First-principles data

We ran r²SCAN on MgAl2Se2S2 (#5) and found that its transverse speed of sound in a polycrystal is 2.718 km/s and its elastic Debye temperature is 315.1 K.
When the Ag2AuVS4 (100) surface (#121) (8.3 Å thin film) is calculated with HSE06, the electron affinity is 5.47 eV.
When ScIn2N3 (#156) is calculated with r²SCAN, the volume is 15.3 Å³/atom.
When BaLa2Zn3 (P4/mmm) is calculated with optPBE-vdW (remark: doubtful: it includes the strain energy of another functional's geometry), the formation energy is -0.32 eV/atom.
When Ba2CPNBr2 (#8) is calculated with PET-MAD-S 1.6 (machine-learned potential) (remark: doubtful: it relaxed to a cell whose proportions differ from the given one's by over 8%), the formation energy is -1.57 eV/atom.
We ran WC on the Mg3RhGa2 (001) surface (#71) (7.7 Å thin film) (remark: doubtful: it includes the strain energy of another functional's geometry) and found that its surface energy is 0.87 J/m2.
We ran PET-MAD-S 1.6 (machine-learned potential) on the (100) surface of MgTi2Ga2 (P4/mbm) (10.4 Å film) and found that its surface energy is 1.81 J/m2.
We ran LDA on InSb (P3m1) and found that its theoretical gap between filled and empty levels is 0.000 eV.
When the Pb4SnS5 (11-20) surface (#166) (4.2 Å thin film) is calculated with r²SCAN, the ionization energy is 4.81 eV.
When the In_Ge defect (site 1 of 2) in BeZnGe2As4 (#82) (doped with 25% indium) is calculated with r²SCAN, the lattice constant a is 5.569 Å, the lattice constant c is 11.19 Å, the mean distance from the doped site to its 4 nearest neighbours is 2.598 Å and the change in volume per atom is 2.714 %.
When Zr4CN3 (P-3m1) is calculated with PBEsol, the density of states within about 0.2 eV of the Fermi level is 0.273 states/eV per atom, the shear modulus (Hill average) is 154.7 GPa, the Young's modulus (Hill average) is 385.4 GPa, the elastic constant C11 is 480.8 GPa, the elastic constant C12 is 153.1 GPa and the elastic constant C13 is 117.3 GPa.
When the (110) surface of Pt2PdCu3 (P4/mmm) (7.7 Å film) is calculated with PBEsol (remark: doubtful), the density of states within about 0.2 eV of the Fermi level is 1.097 states/eV per atom.
We ran optB86b-vdW on the (11-20) facet of TiSe (titanium monoselenide) (#187) (11.8 Å thin film) (remark: doubtful: it includes the strain energy of another functional's geometry) and found that its surface energy is 1.52 J/m2.
We ran optB86b-vdW on the Mg_Al^0 defect (12-fold site) in SrMg7Al5 (#8) (26-atom host supercell) and found that its density of states within about 0.4 eV of the Fermi level is 0.392 states/eV per atom.
We ran r²SCAN on the (001) surface of Zn2SiF8 (C2/m) (8.5 Å film) and found that its electron affinity is 3.31 eV.
When a (100)-oriented film of WMoCr (thickness ≈ 9 Å, indices referred to the ordered cell, Fe substituted for the outermost Cr) is calculated with PBEsol, the work function is 4.11 eV.